Calculated properties

- InCdBr3 in Pnma, (001) surface, 15.1 Å film: DFT-LDA IP 5.78 eV
- CuCdAlS3 in Cm, (010) surface, 7.6 Å film: r2SCAN+D3(BJ)-ATM IP 5.44 eV
- Mo3S2Se3Te in Cm, sheet, 2 layers: r2SCAN+D3(BJ)-ATM+SOC (remark: doubtful) IP 4.34 eV
- (001)-oriented TeSe surface in P212121, 16.8 Å film: HSE (remark: doubtful: this k-mesh is coarse for a metal) IP 4.96 eV
- (100)-oriented Li2RuSnO6 surface in Pnn2, 9.8 Å film: HSE IP 6.95 eV
- (001)-oriented trirutile zinc tantalate surface, 4.6 Å film: r²SCAN IP 8.19 eV
- K2Na2ThO4 in C2/m, (001) surface, 14.2 Å film: GGA-PBEsol IP 2.69 eV
- (110)-oriented Sr2PtH6 surface in Cmce, 7.7 Å film: optB88-vdW IP 3.87 eV
- (100)-oriented CdHg2Zn2Te5 surface in C2, 15.0 Å film: GGA-PBEsol IP 5.33 eV
- (100)-oriented Ba2HgPSb surface in P21/m, 7.6 Å film: HSE IP 3.21 eV
- TiSnS3Se, V_S (q = 0) (site 4 of 6) in a sheet, 36-atom cell: GAM (remark: doubtful) IP 5.57 eV
- CdHgS2, (100) film, about 10 Å thick ({110} on the underlying cubic axes), with Te for the outermost S: GGA-PBEsol IP 4.77 eV
- PbI2, Ag substituting for Pb in a sheet, 1 in 12: HSE (remark: doubtful: the run may have ended in a false, metastable or unconverged electronic or spin state) IP 6.89 eV
- CsGaBiH in P3m1, (11-20) surface, 9.1 Å film: MGGAC IP 4.07 eV
- (10-10)-oriented Pb2SnS2Se surface in P-3m1, 10.9 Å film: r²SCAN IP 4.83 eV
- (111)-oriented Fr2PdBr6 surface in Fm-3m, 12.4 Å film: BEEF-vdW IP 6.28 eV